Calculated properties

* amorphous HfO$_2$ with 6.7 OH per 100 Å² of surface, reaction O-H* + Hf(NMe2)4 → O-Hf(NMe2)3* + HNMe2 (Hf(NMe2)4 = tetrakis(dimethylamido)hafnium) at a full inhibitor layer of isopropanol (bound by iPrOH + OH* → C3H7O* + H2O; 5.0 per nm²), less one molecule per cell,, 1.19 nm² cell, gas at 10 Pa: transition-state theory on rev-vdW-DF2//r2SCAN+rVV10 (remark: not checked against measurements; one patch of a glass that a learned potential made; with estimated vibrations) Arrhenius activation energy of the reaction from the adsorbed state (250 °C) 2.59 eV, log10 of the rate constant of the reaction from the adsorbed state in s⁻¹ (250 °C) -15.0, log10 of the reverse rate constant in s⁻¹ (250 °C) 9.6, log10 of the reaction probability per collision (250 °C) -29.3
* bare TiN(100), reaction [CH3O3S]* + MoCl5 → Cl* + [CH3O3S]MoCl4* at a full inhibitor layer of methanesulfonic acid (bound by MeSO3H → CH3SO3* + ½ H2; 5.6 per nm²), 1.78 nm² cell, gas at 10 Pa: transition-state theory on optB88-vdW//r2SCAN+rVV10 (remark: not checked against measurements; from a constrained structure, not a true saddle; the adsorbed precursor is ionized, so this holds only at about one per cell; with estimated vibrations) Arrhenius activation energy of the reaction from the adsorbed state (400 °C) 4.64 eV, log10 of the rate constant of the reaction from the adsorbed state in s⁻¹ (400 °C) -23.9
* methyl-terminated amorphous SiO$_2$ with residual OH (2.8 Si-CH$_3$ and 1.4 OH per nm²), a model of SiOCH, reaction O-H* + Ru(acac)2(CO)2 → O-Ru(acac)(CO)2* + Hacac (Ru(acac)2(CO)2 = bis(acetylacetonato)dicarbonylruthenium) at a full inhibitor layer of (dimethylamino)trimethylsilane (bound by SiMe3(NMe2) + H* → SiC3H9* + C2H7N; 0.7 per nm²), 1.45 nm² cell, gas at 10 Pa: transition-state theory on HSE06-D3(BJ)//r2SCAN+rVV10 (remark: not checked against measurements; from a constrained structure, not a true saddle; one patch of a glass that a learned potential made; the slab may have a lower form; the top may be a constrained point on the way into the layer; with estimated vibrations) Arrhenius activation energy of the reaction from the adsorbed state (250 °C) 1.72 eV, log10 of the rate constant of the reaction from the adsorbed state in s⁻¹ (250 °C) -4.9, log10 of the reverse rate constant in s⁻¹ (250 °C) 8.7, log10 of the reaction probability per collision (250 °C) -14.7
* amorphous Al2O3 with 7.2 OH per nm², reaction C4H7O2* + H2 → nPrCOOH + H* at a full inhibitor layer of butanoic acid (bound by nPrCOOH + OH* → C4H7O2* + H2O; 4.5 per nm²), 1.11 nm² cell, gas at 10 Pa: transition-state theory on optB88-vdW//r2SCAN+rVV10 (remark: r2SCAN+rVV10 missed its lab check on layers' densities and losses; a higher saddle may lie on the way; one patch of a glass that a learned potential made; the reference surface relaxed to a lower form; the slab has a lower form) Arrhenius activation energy of the reaction from the adsorbed state (250 °C) 2.05 eV, log10 of the rate constant of the reaction from the adsorbed state in s⁻¹ (250 °C) -8.3, log10 of the reverse rate constant in s⁻¹ (250 °C) 6.9, log10 of the reaction probability per collision (250 °C) -21.8
* clean W(110), reaction Mo(cht)(CO)3 → Mo(cht)(CO)2* + CO* (Mo(cht)(CO)3 = tricarbonyl(cycloheptatriene)molybdenum) at a full inhibitor layer of pyridine (bound by pyridine → C5H4N* + ½ H2; 4.7 per nm²), 1.48 nm² cell, gas at 10 Pa: transition-state theory on rev-vdW-DF2//r2SCAN+rVV10 (remark: not checked against measurements; a higher saddle may lie on the way; the inhibitors move aside, over an unknown barrier; with estimated vibrations) Arrhenius activation energy of the reaction from the adsorbed state (250 °C) 2.71 eV, log10 of the rate constant of the reaction from the adsorbed state in s⁻¹ (250 °C) -16.4, log10 of the reverse rate constant in s⁻¹ (250 °C) -9.9, log10 of the reaction probability per collision (250 °C) -30.3
* amorphous MoO$_3$ slab with 4.1 OH per nm², standing in for the native oxide on Mo, on which O-H* + MoF$_6$ → O-MoF$_5$* + HF has taken place, reaction MoF5* + H2 → MoHF4* + HF, 1.46 nm² cell, gas at 10 Pa: transition-state theory on optB88-vdW//r2SCAN+rVV10 (remark: not checked against measurements; from a constrained structure, not a true saddle; one patch of a glass that a learned potential made; the precursor's own reaction is doubtful; with estimated vibrations) Arrhenius activation energy of the reaction from the adsorbed state (250 °C) 1.61 eV, log10 of the rate constant of the reaction from the adsorbed state in s⁻¹ (250 °C) -4.0, log10 of the reaction probability per collision (250 °C) -16.3
* clean Ru(0001), reaction [C4H10O3Si]H* + Hf(NMe2)4 → [C4H10O3Si]Hf(NMe2)3* + HNMe2 (Hf(NMe2)4 = tetrakis(dimethylamido)hafnium) at a full inhibitor layer of butyltrihydroxysilane (bound by Si(nBu)(OH)3 → SiC4H11O3* + ½ H2; 5.1 per nm²), less one molecule per cell,, 1.57 nm² cell, gas at 10 Pa: transition-state theory on optB88-vdW//r2SCAN+rVV10 (remark: not checked against measurements; the reference layer relaxed to a lower form; with estimated vibrations) Arrhenius activation energy of the reaction from the adsorbed state (250 °C) 0.63 eV, log10 of the rate constant of the reaction from the adsorbed state in s⁻¹ (250 °C) 2.5, log10 of the reaction probability per collision (250 °C) -9.6
* clean Cu(111), reaction Ru(chd)(CO)3 → Ru(chd)(CO)2* + CO* (Ru(chd)(CO)3 = tricarbonyl(1,3-cyclohexadiene)ruthenium) at a full inhibitor layer of pyridine (bound by pyridine → C5H4N* + ½ H2; 4.7 per nm²), less one molecule per cell,, 1.48 nm² cell, gas at 10 Pa: transition-state theory on r2SCAN+rVV10 (remark: not checked against measurements; an unconfirmed saddle; the inhibitors move aside, over an unknown barrier; with estimated vibrations) Arrhenius activation energy of the reaction from the adsorbed state (250 °C) 1.23 eV, log10 of the prefactor of the reaction from the adsorbed state in s⁻¹ (250 °C) 12.5, log10 of the rate constant of the reaction from the adsorbed state in s⁻¹ (250 °C) 0.7, log10 of the reverse rate constant in s⁻¹ (250 °C) 12.2, log10 of the forward rate per site in s⁻¹, ignoring the reverse reaction (250 °C) -7.9